{"formula": "Sn3Ge", "sg": "Cc, No. 9", "xc": "DFT-PBE", "remark": "doubtful: it includes the strain energy of another functional's geometry", "mixing enthalpy (reference states: Sn and Ge, both in space group Ia-3) [meV/atom]": 11.14}